DFT results

DFT-PBEsol gives In3SnPb2Sb3 (R3) a formation energy from the elements of 0.01 eV atom⁻¹.
MACE-MPA-0 (machine-learned potential) predicts that Ta2HfW3 (Cmmm) has a formation energy from the elements of 0.00 eV atom⁻¹.
DFT-PBEsol predicts that Nb2TiSiC4 (P3m1) has a formation energy from the elements of 0.01 eV atom⁻¹.
DFT-PBEsol predicts that NbRhZn (I4mm) has a formation energy from the elements of -0.30 eV atom⁻¹.